Computed values

crystal & space group & system & functional & remark & result \\
\hline
Fe3Ag3Ga2 & Pmmm, orthorhombic & shear strain of +2.25% between the [010] and [001] directions & PET-OMat-S (machine-learned potential) & - & energy relative to the unstrained cell 1.246 meV/atom; shear stress 1.177 GPa \\
CuPt-ordered GaP0.5As0.5 & - & +2% isotropic strain within the (0001) plane & AM05 & - & energy relative to the unstrained cell 9.206 meV/atom; mean in-plane stress, positive in tension 3.151 GPa \\
Cd7ZnS8 & P3m1 & +1.6% biaxial strain in the (11-20) plane, other dimensions held & Stillinger-Weber (force field) & - & energy relative to the unstrained cell 5.977 meV/atom; mean in-plane stress, positive in tension 2.398 GPa \\
Bi2Te3 & - & sheet, +2.25% biaxial strain in its plane & PBE & - & energy relative to the unstrained cell 6.119 meV/atom; mean in-plane stress, positive in tension 1.373 N/m \\
FeWN2 & P-6m2, hexagonal & shear strain of +0.75% between the [11-20] and [0001] directions & SevenNet-l3i5 (machine-learned potential) & - & energy relative to the unstrained cell 0.052 meV/atom; shear stress 0.220 GPa \\
InSc2AlN4 & P-4m2, tetragonal & +0.75% isotropic strain within the (001) plane & PBEsol & - & energy relative to the unstrained cell 0.472 meV/atom; mean in-plane stress, positive in tension 0.764 GPa \\
Ag2InGaTe4 & Ama2, orthorhombic & -2% isotropic strain within the (001) plane & PET-OMAD-S (machine-learned potential) & - & energy relative to the unstrained cell 3.104 meV/atom; mean in-plane stress, positive in tension -0.774 GPa \\
Sr3ZrHfTiO9 & Amm2, orthorhombic & -1.5% isotropic strain within the (100) plane & r²SCAN & - & energy relative to the unstrained cell 7.616 meV/atom; mean in-plane stress, positive in tension -6.087 GPa \\
ZrHfGeN & R3m, rhombohedral & +3% uniaxial strain parallel to [0001] & PET-OMat-S (machine-learned potential) & - & energy relative to the unstrained cell 4.619 meV/atom; uniaxial stress, positive in tension 2.918 GPa \\
CuAu-ordered Al0.5Ga0.5As & P-4m2, tetragonal & +1.5% isotropic strain within the (110) plane & SevenNet-0+D3(BJ) (machine-learned potential) & - & energy relative to the unstrained cell 2.951 meV/atom; mean in-plane stress, positive in tension 1.366 GPa \\
Ba3ZrTi2O9 & P4mm, tetragonal & +3% strain along [100], no Poisson relaxation & rigid-ion Morse (force field) & doubtful & energy relative to the unstrained cell 9.647 meV/atom; uniaxial stress, positive in tension 7.195 GPa \\
GaSn & Imm2, orthorhombic & under biaxial strain of +2% in the (001) plane, other dimensions fixed & SevenNet-l3i5 (machine-learned potential) & doubtful: it relaxed to a cell whose proportions differ from the given one's by over 8% & energy relative to the unstrained cell 5.286 meV/atom; mean in-plane stress, positive in tension 1.699 GPa \\
h-boron nitride & - & -0.75% uniaxial strain parallel to [0001] & LDA & - & energy relative to the unstrained cell 0.065 meV/atom; uniaxial stress, positive in tension -0.342 GPa \\
In2GaAlO6 & Cm & -2.4% biaxial strain in the (100) plane & SevenNet-l3i5 (machine-learned potential) & - & energy relative to the unstrained cell 7.862 meV/atom; mean in-plane stress, positive in tension -4.322 GPa \\
CuSnO2 & - & two-dimensional structure, strained +1.5% along both in-plane axes & PBEsol & - & energy relative to the unstrained cell 5.183 meV/atom; mean in-plane stress, positive in tension 1.484 N/m \\
L12 Pt3Ni & Pm-3m & +1% biaxial strain in the (001) plane & MEAM (force field) & - & energy relative to the unstrained cell 2.364 meV/atom; mean in-plane stress, positive in tension 2.634 GPa \\
Er2CuAl3 & R-3m & +1.6% uniaxial strain along [0001], other dimensions held & SevenNet-0 (machine-learned potential) & - & energy relative to the unstrained cell 2.125 meV/atom; uniaxial stress, positive in tension 2.207 GPa \\
CuInW2O8 & P2, monoclinic & +1% uniaxial strain parallel to [001] & PET-OMAD-S+D3(BJ) (machine-learned potential) & - & energy relative to the unstrained cell 0.622 meV/atom; uniaxial stress, positive in tension 1.742 GPa \\
SnSi2CGe2 & Imm2, orthorhombic & under biaxial strain of +3.6% in the (100) plane, other dimensions fixed & MACE-MPA-0 (machine-learned potential) & - & energy relative to the unstrained cell 24.43 meV/atom; mean in-plane stress, positive in tension 5.044 GPa \\
4H-SiC & P63mc & -2.4% biaxial strain in the (0001) plane & Tersoff (force field) & - & energy relative to the unstrained cell 23.26 meV/atom; mean in-plane stress, positive in tension -15.60 GPa \\
ZnTiO3 & Pna21 & +3% biaxial strain in the (001) plane, other dimensions held & PBE & - & energy relative to the unstrained cell 15.70 meV/atom; mean in-plane stress, positive in tension 8.341 GPa \\
ordered MoS1.5Te0.5 & P3m1, trigonal & +1% uniaxial strain parallel to [11-20] & rVV10 & - & energy relative to the unstrained cell 1.028 meV/atom; uniaxial stress, positive in tension 1.591 GPa \\
MgHgSe2 & P3m1 & -2.25% uniaxial strain along [1-100], other dimensions held & SevenNet-l3i5 (machine-learned potential) & - & energy relative to the unstrained cell 2.950 meV/atom; uniaxial stress, positive in tension -1.455 GPa \\
Ag6AlSb & Pmm2, orthorhombic & +2% uniaxial strain parallel to [010] & PET-OMAD-S (machine-learned potential) & - & energy relative to the unstrained cell 1.012 meV/atom; uniaxial stress, positive in tension 0.822 GPa \\